## bcc K
DFT (r2SCAN) results
ρ(300 K): 3.4 μΩ cm
measured: resistivity 7 μΩ cm (273 K)

## cubic ZrN
DFT-PBEsol results
remark: doubtful
ρ(300 K): 11.3 μΩ cm
measured: resistivity 13.6 μΩ cm (NaCl type, 298 K)

## B2 MgY
DFT-PBEsol results
ρ(300 K): 47.3 μΩ cm

## fluorite-type AuIn2, +2% biaxial strain in the (111) plane
DFT-PBEsol results
ρ(300 K): 8.3 μΩ cm
measured: unstrained AuIn2 (Fm-3m): resistivity 6.3 μΩ cm (273 K)